r2SCAN on HSE06 geometries predicts that interstitial N next to interstitial N in monoclinic HfO2 in P21/c (charge -1, spin 1/2, about Ci symmetry, nucleus: O with 4 Hf at 2.13 to 2.35 Å, 2.57 Å from the atom with the most spin, mean of 2 alike) (remark: in a test radical the isotropic part was over 25% off the all-electron value) has a ¹⁷O Fermi contact term of -0.66 MHz and an anisotropic part b of the ¹⁷O hyperfine interaction (A∥ = a_iso + 2b) of -0.51 MHz. LAK + Boltzmann transport predicts that D513 Cu2Al3(11-20) with 16.2 O atoms per nm², deposited at random and annealed (ensemble average over 2 supercells, each 142 Å² in surface area) (remark: the same calculation in r2SCAN missed its lab check on pure metals; a wider cell would probably scatter more) has a surface diffuseness 1 − p (0 = fully specular) of 0.799, an excess resistivity × film thickness per surface, thick-film limit, mean over current directions of 22.73 μΩ cm nm, a thickness-normalized surface resistivity contribution, Δρ·t per surface, thick film, [0001] current direction of 28.10 μΩ cm nm and a thickness-normalized surface resistivity contribution, Δρ·t per surface, thick film, [1-100] current direction of 17.31 μΩ cm nm. r2SCAN+rVV10 gives the etch step (*N)ZrF3 + H2O(g) → *NH + ZrF3(OH)(g) (H2O breaking the last Zr-N back bond; once the site has reacted with 2 HF; Zr in place of the reacting Si atom; the site also has a dative bond to *NH2) on β-Si₃N₄(0001) with a mixed termination of 6.0 NH₂ nm⁻² and 6.0 NH nm⁻² (1.50 nm² supercell) a ZPE correction to the activation energy from the adsorbed state of -0.09 eV, a transition-state ZPVE relative to that of the separated reactants of 0.02 eV, a zero-point contribution to the adsorption energy of the reactant of 0.12 eV and a zero-point energy correction to the reaction energy from separated reactants to separated products of -0.02 eV. transition-state theory on r2SCAN+rVV10 gives the reaction [C4H9O3P]H* + MoOCl4 → [C4H9O3P]MoOCl3* + HCl at a full inhibitor layer of butylphosphonic acid (bound by BuPO3H2 + OH* → PC4H10O3* + H2O; 5.4 per nm²) on amorphous Al2O3 with 7.2 OH per nm² (1.11 nm² cell, gas at 10 Pa) (remark: not checked against measurements; a chelated product may be lower; from a constrained structure, not a true saddle; one patch of a glass that a learned potential made; other bonds change too; the reference layer relaxed to a lower form; the slab has a lower form; the true top may be higher; with estimated vibrations) a log10 of net reaction events per site per second at 250 °C, disregarding competing reactions of -8.5, a log10 of net reaction events per site per second at 400 °C, disregarding competing reactions of -6.7 and a log10 of net reaction events per site per second at 550 °C, disregarding competing reactions of -5.6. TASK gives missing O atom near the interface of amorphous Al₂O₃ with amorphous InGaZn₄O₇ (0.1 Å deep in the a-Al₂O₃ layer measured from interface 1, bonded to 2 Al and 2 Zn) (remark: one site in one model; a nearby site is lower; a lower state of another sort isn't counted; not converged with the cell's size; a lower structure may be missing; the same calculation in HSE06 missed its lab check) an E(+2/0) − EV, with EV of amorphous InGaZn₄O₇ of 2.05 eV. LAK + Boltzmann transport with a constant mean free path gives Zr₃Cu₂Zn in Fd-3m (crystal structure from r2SCAN) (remark: not checked against measurements) a relative resistivity change in a transverse magnetic field (orbital effect, averaged over three axes, B times mean free path of 100 T nm) of 6.1 %, a relative resistivity change in a transverse magnetic field (orbital effect, averaged over three axes, B times mean free path of 1000 T nm) of 120 %, a longitudinal orbital magnetoresistance Δρ/ρ at Bℓ = 100 T nm, averaged over three axes of 2.8 % and a longitudinal orbital magnetoresistance Δρ/ρ at Bℓ = 1000 T nm, averaged over three axes of 25 %. optB88-vdW//r2SCAN+rVV10 predicts that (2,4-dimethylpentadienyl)(ethylcyclopentadienyl)ruthenium adsorbed on clean Cu(111) (0.88 nm² surface unit cell) (remark: not checked against measurements; crowded by its periodic images) has a molecular E_ads, negative for exothermic adsorption of -1.16 eV. transition-state theory on rev-vdW-DF2//r2SCAN+rVV10 gives the reaction [C6H15O3Si]* + Hf(OtBu)4 → OtBu* + [C6H15O3Si]Hf(OtBu)3* (Hf(OtBu)4 = tetrakis(tert-butoxo)hafnium) at a full inhibitor layer of trimethoxy(propyl)silane (bound by Si(nPr)(OMe)3 → SiC6H15O3* + ½ H2; 1.9 per nm²) on bare Ru(0001) (1.57 nm² cell, gas at 10 Pa) (remark: not checked against measurements; a structure isn't fully relaxed; from a constrained structure, not a true saddle; with estimated vibrations) a log10 of the first-order rate constant for reaction of the adsorbed species, in s⁻¹, at 250 °C of -17.4. RPBE on rescaled rev-vdW-DF2 geometries gives substitutional F at the Co site 3.0 Å below the Co/Si-terminated CoSi(100) surface (relaxed F position: off-site) (remark: the same calculation in rev-vdW-DF2 missed its lab check on pure metals) a segregation energy E_seg with respect to the same type of site at a depth of 4.3 Å (negative if this site is favoured) of -0.56 eV. scalar-relativistic r2SCAN gives a single gas-phase pair of neutral V and Zn atoms (lowest-energy state found, zero impact parameter, as a function of c.m. collision energy) (remark: not checked against measurements; r2SCAN's free V atom has a configuration that isn't the lowest in CCSD(T)) a distance of closest approach at 1 eV of 1.991 Å, a distance of closest approach at 3 eV of 1.798 Å, a distance of closest approach at 10 eV of 1.509 Å, a distance of closest approach at 30 eV of 1.240 Å and a distance of closest approach at 100 eV of 0.967 Å. r2SCAN+rVV10 predicts that Dy-doped m-ZrO₂ (P21/c), 6.25 cat% Dy, with 1.56% compensating O vacancies (zero stress, one Zr₃₀Dy₂O₆₃ special quasirandom structure (SQS)) has an effective coordination number of Dy of 6.8, a mean bond length of dysprosium atoms of 2.280 Å, an effective coordination number of Zr of 6.6, a mean bond length of zirconium atoms of 2.139 Å, an effective coordination number of O of 3.4 and a mean bond length of oxygen atoms of 2.145 Å. rev-vdW-DF2 predicts that an adlayer of atomic H on Si-terminated MnP-type RhSi(011) (axes b < a < c) (1.58 nm² cell) (remark: at best metastable in rev-vdW-DF2) has an electron work function at a surface coverage of 20.2 nm⁻² of 4.53 eV and a mean Bader charge per adsorbate at 20.2 per nm² of -0.23 e. r2SCAN+rVV10 predicts that the reaction BH3(g) → BH2* + H* (dissociative adsorption; BH2 goes to the C atom and H to the Si atom) at two bonded surface atoms (bare Si and bare C) on otherwise H-covered 4H-SiC(11-20) (1.07 nm² cell) (remark: not checked against measurements; the adsorbed state is at another site) has a reactant adsorption energy (negative if bound) of -0.96 eV. HSE06 predicts that a substitutional Pt impurity paired with a substitutional As impurity in Si (charge -1, spin 1, about C3v symmetry, nucleus: Si with 4 Si at 2.36 to 2.37 Å, 3.8 Å from the atom with the most spin, mean of 6 alike) (remark: the ground state is unsure; sensitive to the k-mesh) has a net unpaired spin inside the atomic Voronoi polyhedron of 0.047 electrons, a s-orbital spin population in the atom's PAW sphere of 0.004 electrons, a PAW-sphere p spin population of the atom of 0.008 electrons and a Nd↑ − Nd↓ in the atom's PAW sphere of 0.004 electrons. LC-ωPBE-D3(BJ)/SMD//B3LYP-D4 predicts that the splitting of the silicon–oxygen bond in Si(OH)₃-OH by the joint action of H₃PO₄ and the H₃O⁺ cation in water (1 M pre-complexed etchant, +3 explicit H2O, associative route) (remark: this method missed its lab check; in ωB97M-V/SMD it lies below a neighboring minimum, so is no barrier from that side) has a Gibbs free energy of the first transition state (Si-O bond formation) relative to the separated reactants at 25 °C of 40.8 kJ mol⁻¹. HSE06 on r2SCAN+rVV10 geometries predicts that tetragonal Hf₀.₇₅Zr₀.₂₅O₂ in P42/nmc with non-compensating O vacancies at 4.69% of the O sites (zero stress, one Hf₂₄Zr₈O₆₁ special quasirandom structure (SQS)) (remark: the same calculation in r2SCAN+rVV10 missed its lab check) has a relative energy (polar Pca2_1 phase = 0) of 52.7 meV per formula unit. LAK on r2SCAN geometries gives a Zn atom (bonded to 4 O at 1.90 to 2.06 Å) in a-In–Ga–Zn–O with cation ratio In:Ga:Zn = 1:3:2 (sample 5, generated by quenching, no defect introduced) (remark: such values missed their lab check; a learned potential made the glass) a ⁶⁷Zn C_Q of -24.5 MHz. HSE06 on r2SCAN geometries predicts that a Ga atom (neighbours O at 1.79, 1.83 and 1.85 Å; H at 1.70 Å; nearest metal Ga at 3.00 Å; 1.7 Å from the defect) at an O vacancy holding one H (charge 0; as H on metal; the missing O was bonded to 2 Ga and 1 Zn; nearest metals Ga at 1.6 Å, Ga at 1.9 Å, Zn at 2.5 Å, Zn at 3.0 Å and Zn at 3.3 Å) in a-GaZnO (Ga:Zn = 1:1) (remark: not checked against measurements; a learned potential made the glass; this method's Ga and In couplings were 30 to 70% too small in two measured radicals; the isotropic part lacks core polarization; this form is never the stable one in HSE06) has an A_iso(⁶⁹Ga) of 198 MHz, a principal value of A(⁶⁹Ga) with the smallest magnitude of 179 MHz, an intermediate-magnitude ⁶⁹Ga A-tensor principal component of 179 MHz and a largest-magnitude principal value of the ⁶⁹Ga hyperfine tensor of 236 MHz. PBE0-D3(BJ)/SMD//B3LYP-D4 with no outer waters gives the aqueous conversion of [Cu(NCS)(H2O)3] (distorted tetrahedral, singlet, ligand bound by 1 N) to [Cu(NCS)(H2O)] (linear, singlet, ligand bound by 1 N) (balanced by liquid water; ligand, in any protonation state: thiocyanate) (remark: not checked against measurements) a standard Gibbs free energy change at 25 °C of -15.1 kJ mol⁻¹. PBEsol on HSE06 geometries predicts that the model's only O atom bonded to four Zn in the amorphous InGaZnO4 in a stack of amorphous HfO2 on amorphous InGaZnO4 (remark: atoms' shifts narrowly missed their lab check; one small model of the interface) has an initial-state O 1s chemical shift referenced to the mean peak position inside the amorphous InGaZnO₄ layer of -0.53 eV. rev-vdW-DF2 on r2SCAN+rVV10 geometries gives the reaction Si-N + NH3 → Si-NH2 + H-N of one molecule with one Si-N bond in a-SiBCN (8 at.% H, Si₂₈B₂₄N₅₄C₈H₁₀ supercell) (one 1.71 Å Si-N bond singled out for a low TS, attacked Si center bearing 2 N and 1 C, outgoing N attached to 3 Si with its other bonds 112° and 114° from the one that breaks) (remark: barely checked against measurements; the glass is a bond-switching model; this glass's gap and easiest reactions may be those of defects; probably about 0.2 eV too low, to judge by coupled cluster on molecules; the attacked bond doesn't fully break) an ETS (vs. free gas + empty glass) of -0.29 eV and a ΔE‡ relative to the molecule's lowest minimum beside the bond of 1.41 eV. PBEsol + Landauer transport predicts that Ta at the Σ3 (112)[1-10] symmetric tilt grain boundary (coherent twin) in bcc Mo (substituting for Mo, 8.22 solute atoms per nm²) (remark: the same calculation in r2SCAN missed its lab check on pure metals' clean boundaries; the solute hardly binds there; the solute's site lies off the boundary plane; may not be converged) has a segregation-induced change in GB specific resistance of 0.232 fΩ m², a resistance-area product of 0.881 fΩ m², an average electron reflection coefficient of 52.2 % and a conductance per area from the Landauer formula of 0.5927 ×10¹⁵ S/m². r2SCAN gives an O atom (bonded to 3 In; 3.76 Å from the defect) at an O vacancy (charge +2; the missing O was bonded to 1 In, 1 Ga and 1 Zn; nearest metals In at 2.5 Å, Zn at 2.7 Å, Ga at 2.8 Å, Zn at 3.0 Å and In at 3.1 Å) in amorphous InGaZnO₄ with a low mass density of 5.24 g cm⁻³ (remark: such values missed their lab check; a learned potential made the glass) a nuclear quadrupole coupling constant C_Q of ¹⁷O of 4.73 MHz and an EFG asymmetry parameter η of 0.64. r2SCAN+rVV10 gives sphalerite-type GaN with Sc occupying 45.8% of the cation sublattice (zero stress, one Ga₂₆Sc₂₂N₄₈ special quasirandom structure (SQS)) a cell volume normalized per cation site of 25.32 Å^3. scalar-relativistic Hartree-Fock predicts that a single gas-phase pair of neutral Sc and Zr atoms (lowest-energy state found, zero impact parameter, as a function of c.m. collision energy) (remark: not checked against measurements) has a distance of closest approach at 3 eV of 2.023 Å, a distance of closest approach at 10 eV of 1.645 Å, a distance of closest approach at 30 eV of 1.361 Å, a distance of closest approach at 100 eV of 1.063 Å, a distance of closest approach at 300 eV of 0.815 Å and a distance of closest approach at 1000 eV of 0.570 Å. RPBE predicts that a Si dangling bond (backed by three N) near the interface of Si3N4 on the polar faces of Al0.25Ga0.75N (5.1 Å into the amorphous Si3N4 from interface 2, the N face, (000-1), of Al0.25Ga0.75N against Si3N4, total charge 0, reaction: Si-H + HF → Si-F + H2) (remark: one path at one site in one model; not checked against measurements) has a forward reaction barrier of 1.57 eV, an energy of the transition state relative to the final state of 0.59 eV and a reaction energy of 0.98 eV. HSE06 ΔSCF on r2SCAN+rVV10 geometries predicts that an O atom (in C6H15O3Ti; bonded to C and Ti) of the adsorbed product of the step O-Ti(OiPr)3* + H2O → O-Ti(OH)(OiPr)2* + iPrOH (earlier: Ti(OiPr)4 binds at O-H and loses OiPr as iPrOH) on hydroxylated anatase TiO2(001), with 4.7 terminal OH per nm² (coverage 0.78 per nm²) (remark: not checked against measurements; the real surface's full reconstruction is left out; the product may have lower forms) has a core-level O 1s binding-energy shift (relative to O bonded to C and Ti in gaseous Ti(OiPr)4) of 0.08 eV. rev-vdW-DF2 predicts that Nb₃I₈ in R-3m (remark: not checked against measurements; open d shells are described poorly without a U) has a ΔEf (from solid Nb and I₂ gas) of -0.8 eV/atom. harmonic transition-state theory on rev-vdW-DF2 predicts that the decomposition of adsorbed CHOH to adsorbed HCO and adsorbed H on the silicon-terminated (10-11) face of hexagonal MoSi₂ (remark: this method missed its lab check on barriers) has a log10 of the forward rate coefficient in s⁻¹ at 200 °C of 6.7, a log10 of the forward rate coefficient in s⁻¹ at 300 °C of 7.6, a log10 of the forward rate coefficient in s⁻¹ at 400 °C of 8.3 and a log10 of the reverse rate constant in s⁻¹ at 300 °C, per site at unit coverages of 0.2. PBE0-D3(BJ)/SMD//B3LYP-D4 gives B–O bond scission via acidic hydrolysis with H₃O⁺(aq) in the B(OH)₂–OSi(OH)₃ cluster model of borosilicate glass (no further explicit waters, etchant at 1 mol/L, associative path) (remark: this method missed its lab check; the change with temperature is unreliable; with so few waters the separated reactants lie too high, so the etchant seems too reactive) a base-10 logarithm of the per-bond Eyring rate in s⁻¹ at 80 °C and an etchant concentration of 1 mol L⁻¹ of -0.1 and a base-10 logarithm of the per-bond Eyring rate in s⁻¹ at 160 °C and an etchant concentration of 1 mol L⁻¹ of 2.3. r2SCAN+rVV10 gives polar orthorhombic (Pca21) HfO2 with Sr on 3.12% of the cation sites and compensating vacancies on 1.56% of the O sites ((111) film at -2% biaxial strain, one quasi-random Hf31SrO63 cell) a mass per unit volume of 10.561 g cm⁻³ and an effective frequency of the polar phonons of 319 cm⁻¹. r2SCAN with a full core hole predicts that the mean spectrum of 8 random O atoms in a-In–Ga–Zn–O with cation ratio In:Ga:Zn = 1:1:2 (quenched structure 4, no defects, broadening of 1 eV, energy axis shifted so the ZnO peak matches experiment) (remark: not checked against measurements; a learned potential made the glass) has an O K-edge peak absorption cross section (single peak) of 1.02 Mb.